Computed values

## wurtzite AlN alloyed with Ca and Ta at 16.7% and 8.33% of the cation sites, respectively, stress-free, Al₃₆Ca₈Ta₄N₄₈ SQS supercell, one configuration
r2SCAN+rVV10 results
V per cation: 23.30 Å^3
unit-cell c/a ratio: 1.577
average internal cell parameter u, in units of c: 0.3856

## freestanding (101̄0)-oriented film of wurtzite ZnO (P63mc, 8 cation layers thick), no adsorbates
r2SCAN+rVV10 results
remark: this method missed its lab check
interlayer relaxation between cation layers 1 and 2 relative to the bulk (numbered from the surface, averaged over both faces): -3.4 %
interlayer relaxation between cation layers 2 and 3 relative to the bulk (numbered from the surface, averaged over both faces): -0.4 %
interlayer relaxation between cation layers 3 and 4 relative to the bulk (numbered from the surface, averaged over both faces): -0.1 %
interlayer relaxation between cation layers 4 and 5 relative to the bulk (numbered from the surface, averaged over both faces): 0.0 %